Computed values

## amorphous indium-gallium oxide (1:5 In:Ga), O atom (bonded to 3 Ga; 2.90 Å from the defect) at an O vacancy (charge 0; the missing O was bonded to 3 Ga; nearest metals Ga at 1.5 Å, Ga at 1.5 Å, Ga at 3.4 Å, Ga at 3.7 Å and Ga at 3.7 Å)
LAK on r²SCAN geometries results
remark: such values missed their lab check; a learned potential made the glass; includes a lasting rearrangement of the glass
C_Q (e²qQ/h) of ¹⁷O: 5.20 MHz

## hydroxylated h-La$_2$O$_3$(0001) slab carrying 10.0 OH groups per nm², band of the Mo-O stretch of OH bonded to two La and Mo (one mode per cell) at the reacting site after the step O-H* + MoO2Cl2 → O-MoO2Cl* + HCl, slab model with a cell area of 1.2 nm²
DFT-PBEsol results
remark: one of several forms of this termination; the product may have lower forms
average length of the stretching bonds: 2.050 Å

## zinc-blende CdTe (F-43m), vacancy of Cd next to interstitial H, charge -1, C3v symmetry, local vibrational mode: the 2nd highest of 2, a bend or wag of H across its bond to Te, 2-fold degenerate
DFT-r2SCAN results
harmonic frequency ω: 379 1/cm
harmonic frequency calculated in the 64-atom host supercell with one k-point: 381 1/cm
ω$_{harm}$ (defect H → D): 271 1/cm

## bare β-Si$_3$N$_4$(0001) slab, etch step SF6(g) → F (on 1 Si) + SF5 (on 1 N and 1 Si) (SF6 breaking its S-F bond), lateral cell size: 1.50 nm²
RPBE//r²SCAN+rVV10 results
remark: not checked against measurements; the surface is metastable, as it has a lower form
E$_{ads}$ of the reactant (negative if bound): 0.14 eV
energy change on forming the product from the separated reactants: -2.80 eV